Simulation summary

Task: estimate the r²SCAN result for an In atom (bonded to 6 O at 2.05 to 2.61 Å) in amorphous InGaZnO4 of low density (5.24 g/cm³) (defect-free, quenched sample 8) (remark: such values missed their lab check, which had only other elements; a learned potential made the glass).
Answer: C_Q (e²qQ/h) of ¹¹⁵In -210 MHz and quadrupole asymmetry parameter η 0.29

Q: What does r²SCAN give for an In atom (with a share of the trapped electrons; neighbours O at 2.12, 2.16, 2.18 and 2.57 Å; nearest metal Zn at 2.93 Å; 1.77 Å from the defect) at an O vacancy (charge 0; the missing O was bonded to 2 In and 2 Zn; nearest metals In at 1.8 Å, Zn at 2.0 Å, Zn at 2.1 Å, In at 2.4 Å and Zn at 3.2 Å) in a-InGaZnO (In:Ga:Zn = 3:1:1) (remark: such values missed their lab check, which had only other elements; a learned potential made the glass)?
A: The C_Q (e²qQ/h) of ¹¹⁵In is 322 MHz and the quadrupole asymmetry parameter η is 0.11.

Q: What does HSE06 on r²SCAN geometries give for an In atom (bonded to 5 O; to 6 O without the defect; 2.47 Å from the defect) at an O vacancy (charge +2; the missing O was bonded to 4 In; nearest metals In at 2.3 Å, In at 2.5 Å, In at 2.5 Å, In at 2.6 Å and In at 3.1 Å) in amorphous form of In₂O₃ (remark: such values missed their lab check, which had only other elements; a learned potential made the glass)?
A: The C_Q (e²qQ/h) of ¹¹⁵In is 240 MHz.

Q: What does r²SCAN with semicore states give for an In atom (bonded to 5 O at 2.04 to 2.25 Å) in a-InGaZnO (In:Ga:Zn = 3:1:2) (undefected host, quenched structure no. 4) (remark: such values missed their lab check, which had only other elements; a learned potential made the glass)?
A: The C_Q (e²qQ/h) of ¹¹⁵In is 210 MHz.

Q: What does LAK on r²SCAN geometries give for an In atom (bonded to 6 O; 3.98 Å from the defect) at an O vacancy holding one H (charge +1; as H on metal; the missing O was bonded to 2 In and 2 Zn; nearest metals Zn at 2.0 Å, In at 2.2 Å, In at 2.2 Å, Zn at 2.5 Å and Zn at 3.5 Å) in amorphous In-Ga-Zn oxide (In:Ga:Zn = 2:1:1) (remark: such values missed their lab check, which had only other elements; a learned potential made the glass)?
A: The C_Q (e²qQ/h) of ¹¹⁵In is 200 MHz.

Q: What does r²SCAN give for an In atom (bonded to 5 O; to 6 O without the defect; 2.56 Å from the defect) at interstitial H (charge -1; as a hydroxyl; nearest metals In at 2.6 Å, In at 2.6 Å, In at 2.6 Å, In at 2.8 Å and In at 3.1 Å) in amorphous In-Ga-O with In:Ga = 3:1 (remark: such values missed their lab check, which had only other elements; a learned potential made the glass; it may ionize in a larger cell; metals trap two of the electrons, and in HSE06 such forms are almost never as stable as charge +1; includes a lasting rearrangement of the glass)?
A: The C_Q (e²qQ/h) of ¹¹⁵In is -221 MHz and the quadrupole asymmetry parameter η is 0.54.

Task: estimate the LAK on r²SCAN geometries result for an In atom (bonded to 5 O at 2.06 to 2.16 Å) in amorphous In-Zn-O with In:Zn = 5:1 (undefected host, quenched structure no. 2) (remark: such values missed their lab check, which had only other elements; a learned potential made the glass).
Answer: C_Q (e²qQ/h) of ¹¹⁵In -57 MHz

Task: estimate the LAK on r²SCAN geometries result for an In atom (bonded to 5 O; to 4 O without the defect; 3.89 Å from the defect) at an O vacancy holding one H (charge -1; as H on metal; the missing O was bonded to 4 In; nearest metals In at 1.8 Å, In at 2.0 Å, In at 2.6 Å, In at 2.8 Å and In at 3.4 Å) in amorphous In-Ga-Zn oxide (In:Ga:Zn = 4:1:1) (remark: such values missed their lab check, which had only other elements; a learned potential made the glass; it may ionize in a larger cell; metals trap two of the electrons, and in HSE06 such forms are almost never as stable as charge +1; the sign means little, as η is near 1).
Answer: C_Q (e²qQ/h) of ¹¹⁵In 171 MHz

Task: estimate the HSE06 on r²SCAN geometries result for an In atom (bonded to 5 O and 1 H; to 5 O without the defect; 2.23 Å from the defect) at an O vacancy holding two H (charge 0; as two H on metals; the missing O was bonded to 1 In and 3 Zn; nearest metals Zn at 1.9 Å, Zn at 1.9 Å, In at 2.1 Å, Zn at 2.2 Å and In at 3.6 Å) in a-InGaZnO (In:Ga:Zn = 5:1:6) (remark: such values missed their lab check, which had only other elements; a learned potential made the glass).
Answer: C_Q (e²qQ/h) of ¹¹⁵In 168 MHz

Q: What does r²SCAN give for an In atom (bonded to 5 O; 3.50 Å from the defect) at an O vacancy holding one H (charge -1; as H on metal; the missing O was bonded to 3 Ga; nearest metals Ga at 1.9 Å, Ga at 2.0 Å, Ga at 2.6 Å, Ga at 3.2 Å and Ga at 3.4 Å) in amorphous In-Ga-O with In:Ga = 1:5 (remark: such values missed their lab check, which had only other elements; a learned potential made the glass; metals trap two of the electrons, and in HSE06 such forms are almost never as stable as charge +1)?
A: The C_Q (e²qQ/h) of ¹¹⁵In is -275 MHz and the quadrupole asymmetry parameter η is 0.77.

Q: What does HSE06 on r²SCAN geometries give for an In atom (bonded to 5 O; to 6 O without the defect; 3.84 Å from the defect) at an O vacancy holding one H (charge +1; as H on metal; the missing O was bonded to 3 In and 1 Zn; nearest metals In at 1.9 Å, In at 2.5 Å, In at 2.5 Å, Zn at 2.6 Å and In at 3.3 Å) in amorphous In-Ga-Zn oxide (In:Ga:Zn = 5:1:3) (remark: such values missed their lab check, which had only other elements; a learned potential made the glass; includes a lasting rearrangement of the glass)?
A: The C_Q (e²qQ/h) of ¹¹⁵In is -220 MHz.

Task: estimate the LAK on r²SCAN geometries result for an In atom (bonded to 6 O at 2.06 to 2.39 Å) in a-InGaZnO (In:Ga:Zn = 2:2:1) (undefected host, quenched structure no. 4) (remark: such values missed their lab check, which had only other elements; a learned potential made the glass).
Answer: C_Q (e²qQ/h) of ¹¹⁵In 273 MHz

Task: estimate the LAK on r²SCAN geometries result for an In atom (bonded to 6 O; to 5 O without the defect; 2.68 Å from the defect) at interstitial H (charge -1; as a hydroxyl; nearest metals Zn at 2.5 Å, In at 2.6 Å, In at 2.7 Å, In at 3.4 Å and In at 3.6 Å) in a-InGaZnO (In:Ga:Zn = 10:1:1) (remark: such values missed their lab check, which had only other elements; a learned potential made the glass; it may ionize in a larger cell; metals trap two of the electrons, and in HSE06 such forms are almost never as stable as charge +1; includes a lasting rearrangement of the glass).
Answer: C_Q (e²qQ/h) of ¹¹⁵In -295 MHz

Q: What does LAK on r²SCAN geometries give for an In atom (bonded to 5 O and 1 H; to 5 O without the defect; 2.05 Å from the defect) at interstitial H (charge -1; as H on metal; nearest metals In at 1.8 Å, In at 2.0 Å, Zn at 3.0 Å, Zn at 3.0 Å and Zn at 3.2 Å) in a-InGaZnO (In:Ga:Zn = 1:1:4) (remark: such values missed their lab check, which had only other elements; a learned potential made the glass; usually not the lowest form at this charge; includes a lasting rearrangement of the glass)?
A: The C_Q (e²qQ/h) of ¹¹⁵In is -244 MHz.

Q: What does HSE06 on r²SCAN geometries give for an In atom (bonded to 5 O at 2.04 to 2.61 Å) in a-InGaZnO (In:Ga:Zn = 1:3:2) (undefected host, quenched structure no. 1) (remark: such values missed their lab check, which had only other elements; a learned potential made the glass)?
A: The C_Q (e²qQ/h) of ¹¹⁵In is 278 MHz.

Q: What does r²SCAN give for an In atom (bonded to 6 O; 3.18 Å from the defect) at an O vacancy holding one H (charge -1; as H on metal; the missing O was bonded to 1 In and 3 Zn; nearest metals Zn at 1.5 Å, Zn at 1.7 Å, Zn at 1.8 Å, Zn at 2.6 Å and Zn at 2.9 Å) in amorphous In-Zn oxide (In:Zn = 1:3) (remark: such values missed their lab check, which had only other elements; a learned potential made the glass; metals trap two of the electrons, and in HSE06 such forms are almost never as stable as charge +1)?
A: The C_Q (e²qQ/h) of ¹¹⁵In is -119 MHz and the quadrupole asymmetry parameter η is 0.77.

Q: What does r²SCAN give for an In atom (bonded to 6 O at 2.08 to 2.35 Å) in amorphous In-Ga-Zn oxide (In:Ga:Zn = 1:3:6) (defect-free, quenched sample 1) (remark: such values missed their lab check, which had only other elements; a learned potential made the glass)?
A: The C_Q (e²qQ/h) of ¹¹⁵In is -101 MHz and the quadrupole asymmetry parameter η is 0.41.

Task: estimate the r²SCAN result for an In atom (bonded to 5 O; 3.45 Å from the defect) at interstitial H (charge -1; as H on metal; nearest metals Zn at 1.7 Å, Ga at 1.9 Å, Zn at 2.6 Å, Ga at 2.9 Å and In at 3.0 Å) in amorphous In-Ga-Zn oxide (In:Ga:Zn = 1:2:1) (remark: such values missed their lab check, which had only other elements; a learned potential made the glass; usually not the lowest form at this charge; includes a lasting rearrangement of the glass; the sign means little, as η is near 1).
Answer: C_Q (e²qQ/h) of ¹¹⁵In -101 MHz and quadrupole asymmetry parameter η 0.92